First-principles data

Calculations on the band of the symmetric Si-Cl stretch of Cl bonded to Si (mixed with the Si-Si stretch of Si bonded to three Cl and Si; motion of the slab's own bonds; one mode per cell) at the reacting site after the step SiCl2(g) + Cl* → SiCl3* (at a surface Si atom) on Cl-covered Si(001)-2×1 (2.4 nm² cell) with DFT-PBEsol (remark: the product may have lower forms) yield a mean bond length ⟨r⟩ of the stretching bonds of 2.042 Å.